{"formula": "KMo2O4F5", "sg": "C2", "xc": "HSE06+D3", "average volume per atom [Å3/atom]": 17.4}
{"formula": "(001)-oriented MgIn3As3Te surface", "sg": "C2/m", "xc": "r2SCAN+rVV10", "electron work function [eV]": 6.63}
{"formula": "BeP2 (beryllium phosphide)", "sg": "I41/amd", "xc": "r2SCAN+rVV10", "net magnetic moment μ [Bohr magnetons per atom]": 0.00}
{"formula": "LaCoSi2 (lanthanum cobalt silicide)", "sg": "Cmcm", "xc": "DFT-r2SCAN", "remark": "the magnetic order is undecided", "largest atomic magnetic moment [Bohr magnetons]": 0.55, "magnetic polarization J [T]": 0.00, "abs(P(EF)) [%]": 0.00, "magnetic energy difference ΔE = E_other − EFM (lowest-energy other order) [meV per magnetic atom]": -2}